First-principles data

harmonic transition-state theory on rev-vdW-DF2 predicts that the reaction TiCp2* + H* → Ti(Cp)* + CpH* on Si/Ti-terminated C54-TiSi2(131) (axes a < b < c) (remark: this method missed its lab check on barriers; an adsorbate's ring lies on the surface, and has nearly left its metal; only an estimate, as no saddle converged) has a log10 of the forward reaction rate per site in s⁻¹ at unit coverages and 200 °C of -8.0, a log10 of the forward reaction rate per site in s⁻¹ at unit coverages and 300 °C of -4.2 and a log10 of the forward reaction rate per site in s⁻¹ at unit coverages and 400 °C of -1.5.
harmonic transition-state theory on RPBE//rev-vdW-DF2 predicts that the surface reaction SiH₃N(CH₃)₂_ads → SiH₂N(CH₃)₂_ads + H_ads on Ti₅Si₃(0001), Si/Ti termination (remark: the program warned about an electronic state; it probably has a faster way to split) has a lg(k_fwd/s⁻¹) at 200 °C of 9.5, a lg(k_fwd/s⁻¹) at 300 °C of 10.2, a lg(k_fwd/s⁻¹) at 400 °C of 10.6, a common logarithm of the rate constant of the back reaction in s⁻¹ per site, at 300 °C and unit coverages of 0.2 and a log10 of the reaction probability per incident gas molecule at 300 °C of 0.0.
harmonic transition-state theory on RPBE//rev-vdW-DF2 gives the reaction Ni(CO)3* → Ni(CO)2* + CO* on Al-terminated Ni2Al3(10-11) (remark: a bond is so stretched that an adsorbate may be little more than its pieces) a lg(k_fwd/s⁻¹) at 200 °C of 10.9, a lg(k_fwd/s⁻¹) at 300 °C of 11.3 and a lg(k_fwd/s⁻¹) at 400 °C of 11.5.
harmonic transition-state theory on r2SCAN+rVV10//rev-vdW-DF2 predicts that CH₃CH₂CH* dissociation to CH₃CH₂C* + H* at the (100) surface of rhodium (remark: the same calculation in rev-vdW-DF2 missed its lab check on barriers) has a lg(k_fwd/s⁻¹) at 200 °C of 13.0, a lg(k_fwd/s⁻¹) at 300 °C of 13.0, a lg(k_fwd/s⁻¹) at 400 °C of 13.0 and a common logarithm of the rate constant of the back reaction in s⁻¹ per site, at 300 °C and unit coverages of 4.9.